Computed values

Crystal; Case; Functional; Remark; Solution energy (taking up bixbyite Sc2O3 and giving off hexagonal La2O3) [eV per Sc]; Doping-induced shift of the dopant-side vacuum level relative to the far-side vacuum level [eV]
free-standing (0001) film of 6 cation layers cut from hexagonal (P-3m1) La2O3; 2×2 periodicity, unpassivated, Sc substituted for La at 1 per 53 Å² cell in cation layer 1 from the surface, orientation indexed to a = 3.9 Å, b = 3.9 Å, c = 6.1 Å; r²SCAN on r²SCAN+rVV10 geometries; "not checked against measurements; includes a lasting rearrangement of the host"; 1.103; -1.62